First-principles data

wurtzite AlN in P63mc, Ge on Al's site next to Hf on Al's site, charge -1, spin 1/2, about Cs symmetry, nucleus: N with 3 Al at 1.88 to 1.90 Å and 1 Ge at 2.00 Å, 4.11 Å from the atom with the most spin, mean of 2 alike by r²SCAN on HSE06 geometries (remark: in a test radical the isotropic part was over 25% off the all-electron value) → isotropic hyperfine parameter A<sub>iso</sub> of ¹⁴N 16.7 MHz, dipolar hyperfine coupling T of ¹⁴N (A∥ = A<sub>iso</sub> + 2T) 1.52 MHz